Simulation summary

Compound & Symmetry & System & Functional & Remark & Result \\
\hline
a-InGaZnO (In:Ga:Zn = 3:1:2) & - & O atom (bonded to 1 In, 1 Ga and 2 Zn; 3.01 Å from the defect) at an O vacancy with one H 4.0 Å away (charge -1; as H on metal; the missing O was bonded to 2 In and 2 Zn; the metals nearest to the vacant site are In at 1.3 Å, In at 1.7 Å, In at 2.8 Å, Zn at 3.8 Å and Ga at 3.8 Å) & r2SCAN & such values missed their lab check; a learned potential made the glass; metals trap two of the electrons, and in HSE06 such forms are almost never as stable as charge +1 & ¹⁷O quadrupolar coupling constant C_Q -2.72 MHz; EFG asymmetry parameter η 0.45 \\
Cu & Fm-3m & cleavage through a sheet of Rh on Cu sites in the (100) plane, 3.92 Rh per nm² or 1 per 4 primitive cells of the plane, neutral cell, cut between atomic planes 1.79 Å apart & r2SCAN+rVV10 on r2SCAN geometries & not checked against measurements & change in unrelaxed cleavage energy per Rh atom with respect to the pristine crystal 0.41 eV; maximum traction under rigid separation (estimated at the r2SCAN peak-traction opening) 27.3 GPa; relative change in peak traction compared with the pure crystal, estimated at the r2SCAN peak opening 8.0 % \\
Ge4SeS3 & P-1 & Cd on Ge's site, an ordered alloy, on the 2i site with 3 S neighbours at a mean 2.44 Å & DD-RSH-CAM & a charge may not be stable; a further charge may be stable & most positive stable charge state 0.00 e; lowest value of q among the stable charge states -2 e \\
GaSb & - & substitutional oxygen impurity at the antimony site (O$_{Sb}$), 1E20 defects/cm3 of charge -1, O relaxes away from the ideal site, phonon scattering by carriers not included & PBEsol (partly with r2SCAN force constants) + T-matrix and Boltzmann transport & the same calculation in r2SCAN missed its lab check on dopants that give free carriers; the defect's scattering is probably a little low; from a small supercell, whose images affect the defect strongly; the host's gap nearly or wholly closes in this functional; sensitive to a small gap between the defect's levels & average phonon-defect scattering rate at 0.5 THz 0.79 ns⁻¹; average phonon-defect scattering rate at 1 THz 33 ns⁻¹; average phonon-defect scattering rate at 1.5 THz 73 ns⁻¹; average phonon-defect scattering rate at 2 THz 110 ns⁻¹; average phonon-defect scattering rate at 3 THz 50 ns⁻¹ \\